one-shot HSE06 on r2SCAN+rVV10 orbitals and geometries predicts that an unsupported (101) nanosheet comprising 8 cationic layers of orthorhombic Pca21-HfO$_{2}$ (polar axis ∥ c, double-sided HF adsorption at 1 per 36 Å² per face) (remark: not checked against measurements) has a parent bulk phase energy with the monoclinic (P21/c) bulk set to zero of 71.9 meV per cation.